Simulation summary

According to DD-r²SCAN, Pd on Mg's site in MgO in Fm-3m (net spin 1 μB at charge -1 and 0 μB at charge -2) has an ε(−1/−2) − Ev of 7.18 eV and an Ec − ε(−1/−2) of 1.44 eV.

According to HSE06 on r²SCAN geometries, an O vacancy holding one H (charge 0; as H on metal; the missing O was bonded to 3 Ga; nearest metals Ga at 1.5 Å, Ga at 2.9 Å, Ga at 3.1 Å, Ga at 3.2 Å and Ga at 3.3 Å) in amorphous Ga-Zn-O with Ga:Zn = 5:1 (remark: not checked against measurements; a learned potential made the glass; this form is never the stable one in HSE06) has an overall ESR hyperfine broadening from In, Ga and H nuclei (standard deviation σ) of 71.5 mT, a standard deviation of the full EPR spectrum due to In, Ga and H hyperfine splittings excluding the largest-contributing nucleus of 26.7 mT and a fractional spin participation ratio in a supercell of approximately 170 atoms of 0.039.

According to r²SCAN, H_i defect in amorphous Al-Sn-Zn oxide, cation ratio Al:Sn:Zn = 1:2:4 (hydroxyl form, q = -1, O bound to Zn/Sn at 2.07/2.08 Å, next-closest O to H 1.83 Å away) (remark: a learned potential made the glass; this method's wavenumbers just missed their lab check) has a harmonic vibrational frequency of the O-H stretch of 3510 1/cm, a bond length d(O-H) of 0.975 angstrom and a Bader net charge on hydrogen of 0.61 e.

According to DD-RSH-CAM, a K_In center in Al3 In1 P4 in P-43m (alloy with ordered site occupancies) has a ZPL energy for electron capture by the 0 charge state of 1.44 eV, a lattice relaxation energy for electron capture by the 0 charge state of 0.24 eV, an average phonon energy for electron capture in charge state 0 of 26 meV, a lower bound on the HR factor for electron capture at charge 0 of 9.0, a classical barrier for electron capture by multiphonon emission at a center of charge 0 of 1.52 eV and a PL peak position for radiative electron capture by the 0 charge state of 1.21 eV.

At the r²SCAN level, Ni on Co's site near Co on Si's site in CoSi2 (cobalt disilicide) in Fm-3m shows an off-site displacement of Ni relative to the nearest Co site of the defect-free lattice of 0.00 angstrom.

At the r²SCAN level, interstitial Ar in Ta2N in P-31m (another low site, Ar next to 6 Ta and 8 N, 2.16 Å from the nearest ideal Ta site) (remark: rough, from a coarse k-mesh) shows a V_rel of 15.7 Å^3.

At the harmonic transition-state theory on r²SCAN+rVV10//rev-vdW-DF2 level, the reaction SiHC(CH3)(NCH3)2* → Me-amd* + SiH* on Ni(111) (Me-amd: N,N'-dimethylacetamidinate) (remark: the same calculation in rev-vdW-DF2 missed its lab check on barriers) shows a log10 k_fwd (s⁻¹) at 200 °C of 12.5, a log10 k_fwd (s⁻¹) at 300 °C of 12.5, a log10 k_fwd (s⁻¹) at 400 °C of 12.6 and a log10 of the backward rate constant in site⁻¹ s⁻¹ at 300 °C and unit coverages of -1.3.

According to HSE06 on r²SCAN geometries, As on Al's site at the Al core of the 90° Shockley partial in AlAs (aluminium arsenide) in F-43m (Burgers vector 1/6⟨112⟩, line along ⟨110⟩, glide plane (111), core structure: glide set, with the double-period reconstruction, one defect per 16.1 Å of line) (remark: the same calculation in r2SCAN missed its lab check in Si; includes the potential of a charged line, which depends on the cell) has a segregation energy to the dislocation with EF at VBM + 0.94 eV, sign chosen so that positive means attraction of 2.20 eV and a segregation energy to the dislocation with EF at VBM + 1.68 eV, sign chosen so that positive means attraction of 1.54 eV.

According to r²SCAN, an O atom (bonded to 1 Ga and 3 Zn; 3.43 Å from the defect) at interstitial H (charge -1; as H on metal; nearest metals Zn at 1.7 Å, Zn at 1.7 Å, Ga at 2.6 Å, Ga at 3.0 Å and Zn at 3.4 Å) in amorphous Ga-Zn-O with Ga:Zn = 1:1 (remark: not checked against measurements; a learned potential made the glass; the structure isn't a minimum in HSE06; usually not the lowest form at this charge; without the cell's charged background, about 0.2 eV higher per unit of positive charge; with the core hole its sign may differ) has an O 1s XPS binding energy shift (initial-state approximation) referenced to the mean of all O sites in the defect-free film of 0.71 eV and an initial-state O 1s core-level shift (CLS) from the same atom's binding energy in the pristine structure of 0.25 eV.

According to LAK on r²SCAN geometries, Mo-substituted Zn2SnO4 (P4122) (3.12% Zn-site substitution, [Mo] = 7.7×10²⁰ cm⁻³) (ordered neutral dopants, site CN = 6 (O neighbors), undoped-host lattice (r2SCAN), w/o SOC) (remark: the same calculation in HSE06 missed its lab check) has a shift of the absorption onset to higher energy on filling the rigid bands of the undoped host with as many electrons of 0.942 eV, an optical effective mass of the undoped host in the rigid-band approximation at the same electron concentration of 0.400 m_0 and an unscreened ħω_p (undoped host, rigid bands, same electron concentration) of 1.63 eV.

According to r²SCAN, an In atom (bonded to 5 O; to 6 O without the defect; 2.23 Å from the defect) at an O vacancy (charge +2; the missing O was bonded to 3 In and 1 Ga; nearest metals In at 2.2 Å, Ga at 2.2 Å, In at 2.3 Å, In at 2.5 Å and In at 3.3 Å) in amorphous In-Ga-O with In:Ga = 3:1 (remark: such values missed their lab check, which had only other elements; a learned potential made the glass; the structure isn't a minimum in HSE06) has a quadrupole coupling constant C_Q of ¹¹⁵In of 324 MHz and a quadrupolar asymmetry parameter ηQ of 0.17.

At the HSE06 ΔSCF on r²SCAN+rVV10 geometries level, a surface As atom (bonded to 3 Ga, and to Si of the adsorbate; 0.4 Å below the adsorbate-free surface's top heavy atom) beside reacted SiH2I2 (split into H2ISi (on As) and I (on Ga)) on clean GaAs(110) surface (surface coverage 0.74 nm⁻²) (remark: its lab check passed, but had no case like this; other products may be lower) shows an As 3d5/2 CLS relative to the substrate component of 0.57 eV.

At the r²SCAN+rVV10//rev-vdW-DF2 level, SiHCl2* → SiHCl* + Cl* on Rh(100) (remark: the same calculation in rev-vdW-DF2 missed its lab check; further bonds break past the saddle) shows an activation barrier relative to the adsorbed reactant of 0.00 eV.

According to PBEsol on rescaled r²SCAN geometries, a free-standing 1.45 nm thick (010) film of PtSi (platinum monosilicide) in Pnma (8 atomic layers thick, [100] transport direction, T = 300 K) (remark: not checked against measurements) has a ballistic electrical conductance per unit transverse length of 8.02 G₀/nm, a specific ballistic conductance Gb/A of 0.432 ×10¹⁵ S/m², a Sharvin conductance per unit area relative to the bulk value of 0.960 and a conductivity ratio σ/σ_bulk assuming equal, constant relaxation times of 0.591.

At the GGA-PBEsol level, perovskite-type BaTiO3 co-doped on the Ti sublattice with 1 In and 1 Nb per 8 formula units (lowest-energy config. found, stress = 0, SG Cm, pseudocubic a ≤ b ≤ c) (remark: the same calculation in PBEsol on the r2SCAN+rVV10 structure missed its lab check) shows an optical dielectric constant along the a axis of 5.67, a high-frequency dielectric constant along b of 5.67 and a c-axis electronic dielectric constant of 5.45.

At the r²SCAN ΔSCF on r²SCAN+rVV10 geometries level, a C atom (in C5H5Mn; bonded to H, 2 C and Mn; one of 5 alike) of the adsorbed product of the step Si-H* + MnCp2 → Si-Mn(C5H5)* + CpH on Si(100)-(2×1):H with H–Si–Si–H dimers (surface coverage 0.85 nm⁻²) (remark: its lab check passed, but had no case like this; the product may have lower forms) shows a C 1s binding energy (referenced to the vacuum level of the adsorbate-free surface, calibrated to one measured line) of 289.68 eV.